* Y5ScCu4 (P4/mmm, no. 123), (110) slab, 9.7 Å film: DFT (r2SCAN) E_surf 1.12 J m-2
* BaPd2Ga (P63/mmc, no. 194), (10-10) slab, 11.4 Å film: hybrid DFT (HSE06) (remark: doubtful: it includes the strain energy of another functional's geometry) E_surf 1.01 J m-2
* Ni2SnAs (Pmmn, no. 59), (001) slab, 19.5 Å film: MACE-MPA-0 (machine-learned potential) E_surf 0.86 J m-2
* Tl2HgBr4 (C2/m), (001) surface, 7.4 Å film: DFT (r2SCAN) E_surf 0.07 J m-2